Calculated properties

According to DFT-PBE, a substitutional arsenic impurity at the sulfur site (AsS) (site 3 of 5) in S5SeZn6 [P3m1] (1-in-20 replacement) has a cell parameter a of 3.883 Å, a cell parameter along the c axis of 19.18 Å, a mean distance between the dopant and its 4 nearest neighbours of 2.427 Å and a volumetric strain based on volume per atom of 0.727 %. At the DFT-PBE level, the neutral germanium vacancy (VGe) (3-fold site) in C3Ge2Si4Sn [P3m1] (supercell size: 30 atoms, reference: pure elements) (remark: doubtful: it includes the strain energy of another functional's geometry) shows a defect formation energy of -1.48 eV. At the DFT-PBE level, the (111) surface of pyrite-type MgTe2 [Pa-3] (4.1 Å film) shows a surface formation energy of 0.66 J m⁻². According to PET-OMat-S (machine-learned potential), L12 Pd3Pt has a Debye temperature derived from elastic moduli of 242.7 K. At the DFT-r2SCAN level, a 2D sheet of MoSeTe (remark: doubtful) shows an E_vac − E_CBM of 4.94 eV. At the HSE06@PBE level, a (110)-oriented zinc-blende CdSe surface (4.3 Å thick film) shows an E_vac − E_CBM of 3.63 eV. Experimentally, CdSe (P63mc) has an electron affinity of 4.95 eV (approximate value). At the DFT-r2SCAN level, a substitutional selenium impurity at the arsenic site (SeAs) in AlAsGaSb [R3m] (+2% biaxial strain in the (0001) plane (indexed on the ordered cell), 1 in 7) (remark: doubtful: it includes the strain energy of another functional's geometry) shows a substitutional energy of 0.51 eV. At the PW91 level, a substitutional tin impurity at the antimony site (SnSb) (site 3 of 4) in a sheet of S3Sb4SeTe2 (1-in-16 replacement) (remark: doubtful) shows a total spin moment per cell of 0.353 μ_B and a largest on-site spin moment of 0.040 μ_B. At the DFT-PBE level, a (110)-oriented Co2Fe3Ni surface [P4/mmm] (8.1 Å thick film) shows an electronic density of states near the Fermi level (within about 0.2 eV) of 0.727 states/eV per atom and a largest on-site spin moment of 2.943 μ_B. According to DFT-r2SCAN, a 2D sheet of ordered W0.5Mo0.5Te2 [Pmma] (3-layer-thick film) has an IP of 4.84 eV. At the DFT-r2SCAN level, a substitutional phosphorus impurity at the carbon site (PC) (site 3 of 4) in C4GeSi3Sn2 [Cm] (1-in-12 replacement) shows a substitutional energy of -0.47 eV. According to DFT-r2SCAN, a (11-20)-oriented ordered Mg0.5Cd0.5S surface [P3m1] (6.1 Å thick film) has an IP of 6.44 eV. According to MS2, a sheet of BP [P63/mmc] (1 layer) has an E_vac − E_CBM of 3.99 eV. According to DFT-r2SCAN, a (110)-oriented surface of sinoite (N2OSi2) (4.7 Å thick film) has a surface formation energy of 1.99 J m⁻². According to Stillinger-Weber (force field), Cd12S9Se2Te [P31m] has a G_VRH of 36.90 GPa, a Hill-averaged Young's modulus of 91.33 GPa, an ω_max(Γ) of the simulation cell of 372.7 cm-1, a Cd4S3Se–Cd4S3Te mixing energy (P3m1 endmembers as reference) of 0.301 meV per atom, a Poisson's ratio (Hill) of 0.238 and a speed of sound (longitudinal, polycrystalline) of 4.577 km s⁻¹. At the DFT-PBE level, a (010)-oriented InLa6Mg surface [Cm] (7.5 Å thick film) shows an E_vac − E_F of 2.78 eV. According to HSE06@PBE, a neutral cadmium-on-selenium antisite (CdSe) (site 2 of 2) in Cd4SSe2Te [P3m1] (32-atom supercell) has a calculated max. energy gap near E_F of 0.695 eV and a calculated gap between the highest occupied and lowest unoccupied levels of 0.429 eV. According to DFT-PBE, Bi substituting for Se (next to 3 Mo) in TaMoSe4 [P-6m2] (1 in 16) (remark: doubtful: it includes the strain energy of another functional's geometry) has a substitutional energy of 2.11 eV. At the PBE+D3(BJ) level, a 2D sheet of AgAlCl4 [C2/m] (1 layer thick) shows a calculated E_g (direct) of 3.353 eV. At the DFT (LDA) level, a substitutional oxygen impurity at the nitrogen site (ON) (site 4 of 4) in ordered In0.75Al0.25N [P3m1] (1-in-16 replacement) shows a calculated gap between the highest occupied and lowest unoccupied levels of 0.000 eV. According to SevenNet-l3i5 (machine-learned potential), a neutral titanium-on-silicon antisite (TiSi) (site 6 of 8) in HfSi8TaTi2 [Pm] (supercell size: 24 atoms, reference: pure elements) has a defect formation energy of 0.58 eV. At the DFT-PBE level, a substitutional germanium impurity at the silicon site (GeSi) (next to 3 Co, 6 Si and 1 Ti) in CoNiSi6Ti [P3m1] (1-in-24 replacement) shows an electronic density of states near the Fermi level (within about 0.4 eV) of 0.302 states/eV per atom. According to DFT-PBE, a (110)-oriented L21 Co2MnTi surface (8.3 Å thick film) (remark: doubtful) has an electronic density of states near the Fermi level (within about 0.2 eV) of 0.768 states/eV per atom, a spin polarisation near the Fermi level of -12.17 % and a largest on-site spin moment of 3.373 μ_B. According to DFT-PBE, a substitutional phosphorus impurity at the tellurium site (PTe) in a sheet of ordered InTe0.5Se0.5 (11.1% P doping) (remark: doubtful) has an IP of 5.30 eV.